Computed values

Ag2BeSiTe4 (space group I-42m) by HSE06+D3 → volume 26.7 Å³/atom